Calculated properties

PET-OMAD-S (machine-learned potential) predicts that the Rb2PdH4(100) surface (space group I4/mmm, No. 139) (9.0 Å thick film) has a γ_surf of 0.23 J m⁻².
r2SCAN+SOC gives the IrRhZnSn(110) surface (space group F-43m, No. 216) (6.6 Å thick film) (remark: doubtful: it includes the strain energy of another functional's geometry) a γ_surf of 1.34 J m⁻².
PET-OMat-S (machine-learned potential) gives the La2Ni3Si2(100) surface (space group C2/m, No. 12) (9.5 Å thick film) a γ_surf of 0.97 J m⁻².
DFT (PBEsol) predicts that the InGa2As2Sb(100) surface (space group I-4m2, No. 119) (10.5 Å thick film) has a γ_surf of 0.58 J m⁻².
vdW-DF2 gives the (010) surface of CuIrS2 (space group P21/m) (12.5 Å film) (remark: doubtful: it includes the strain energy of another functional's geometry) a γ_surf of 0.89 J m⁻².
SevenNet-0 (machine-learned potential) gives the Mg4Pt2GaGe(11-20) surface (space group P-6m2, No. 187) (4.4 Å thick film) a γ_surf of 0.81 J m⁻².
r2SCAN+SOC predicts that the TiNb2Mo3(110) surface (space group Amm2, No. 38) (7.8 Å thick film) (remark: doubtful: it includes the strain energy of another functional's geometry) has a γ_surf of 2.84 J m⁻².
hybrid DFT (HSE06) predicts that the (001) surface of Ti6CN2 (space group P42/mnm) (9.1 Å film) (remark: doubtful: it includes the strain energy of another functional's geometry) has a γ_surf of 2.88 J m⁻².
DFT (r2SCAN) gives the ZrNb2C2(100) surface (space group Immm, No. 71) (9.7 Å thick film) a γ_surf of 3.22 J m⁻².
SCAN+rVV10 gives the ordered Sc0.5Al0.5N(101) surface (space group P4/nmm, No. 129) (11.5 Å thick film) (remark: doubtful: it includes the strain energy of another functional's geometry) a γ_surf of 3.14 J m⁻².
DFT (PBEsol) predicts that the ZrInAl2(100) surface (space group I-4m2, No. 119) (8.0 Å thick film) has a γ_surf of 1.68 J m⁻².
hybrid DFT (HSE06) predicts that the NbAu4(101) surface (space group I4/mmm, No. 139) (5.7 Å thick film) (remark: doubtful: it includes the strain energy of another functional's geometry) has a γ_surf of 1.29 J m⁻².
PET-OMat-S (machine-learned potential) gives the MgZn2N2(11-20) surface (space group P-3m1, No. 164) (6.6 Å thick film) a γ_surf of 1.06 J m⁻².
hybrid DFT (HSE06) gives the CdGa4Sb4S(11-20) surface (space group R3m, No. 160) (4.3 Å thick film) a γ_surf of 0.39 J m⁻².
hybrid DFT (HSE06) predicts that the (110) surface of TiAu2Al (space group Fm-3m) (11.3 Å film) (remark: doubtful: it includes the strain energy of another functional's geometry) has a γ_surf of 1.44 J m⁻².
hybrid DFT (HSE06) gives the Nb4Sn3(101) surface (space group I4/mmm, No. 139) (7.0 Å thick film) (remark: doubtful: it includes the strain energy of another functional's geometry) a γ_surf of 1.82 J m⁻².
DFT (r2SCAN) predicts that the Mg3YZn3(0001) surface (space group P63/m, No. 176) (9.1 Å thick film) has a γ_surf of 0.94 J m⁻².
MACE-MPA-0 (machine-learned potential) gives the (110) surface of anatase TiO2 (space group I41/amd) (4.0 Å film) a γ_surf of 1.31 J m⁻². As measured, TiO2 (anatase, I41/amd) has a mean surface energy of 0.7 J/m².
DFT (PBEsol) predicts that the wurtzite AlP(11-20) surface (15.4 Å thick film) has a γ_surf of 0.90 J m⁻².
hybrid DFT (HSE06) predicts that the Ti6C5O(010) surface (space group C2/m, No. 12) (4.5 Å thick film) (remark: doubtful: it includes the strain energy of another functional's geometry) has a γ_surf of 4.49 J m⁻².
BEEF-vdW predicts that the (10-10) surface of LaAuS2 (space group R-3m) (7.7 Å film) (remark: doubtful: it includes the strain energy of another functional's geometry) has a γ_surf of 0.72 J m⁻².
hybrid DFT (HSE06) gives the Hf4AlC2Se(11-20) surface (space group P-6m2, No. 187) (8.3 Å thick film) (remark: doubtful: it includes the strain energy of another functional's geometry) a γ_surf of 2.30 J m⁻².
optB88-vdW predicts that the YFe2Ge2(100) surface (space group I4/mmm, No. 139) (3.9 Å thick film) (remark: doubtful: it includes the strain energy of another functional's geometry) has a γ_surf of 1.66 J m⁻².
r2SCAN+rVV10 gives the (110) surface of Pd4NiIn5 (space group P4/mmm) (9.1 Å film) a γ_surf of 1.15 J m⁻².